According to r²SCAN+D3(BJ), trigonal InAlPAs (P3m1, trigonal) (remark: doubtful: it includes the strain energy of another functional's geometry) has an E<sub>f</sub> of -0.49 eV per atom.
According to MACE-MPA-0 (machine-learned potential), hexagonal Zr<sub>3</sub>MoN<sub>4</sub> (P-6m2, hexagonal) has an E<sub>f</sub> of -1.29 eV per atom.